Computed values

Q: What does vdW-DF3-opt1 give for hexagonal Al3Ir in P6_3/mmc, no. 194?
A: The density of states within about 0.4 eV of the Fermi energy is 0.227 states/eV per atom.

Q: What does DFT (LDA) give for a neutral missing Ru atom in tetragonal C2MnRuY in I-4m2, no. 119 (calculated in a cell of 25 atoms) (remark: doubtful)?
A: The total spin moment ms of the cell is 0.008 μB.

Task: estimate the DFT (LDA) result for monoclinic CdSe8W2Zn in P2, no. 3 (remark: doubtful: it includes the strain energy of another functional's geometry).
Answer: energy of mixing ΔE_mix (reference states: ZnWSe4 and CdWSe4, both in space group Pnc2) 3.341 meV/atom

Task: estimate the hybrid DFT (HSE06) result for the (110) face of tetragonal In4Sc5Zr in P4/mmm, no. 123 (4.6-Å-thick slab) (remark: doubtful: it includes the strain energy of another functional's geometry).
Answer: surface energy γ 1.11 J/m^2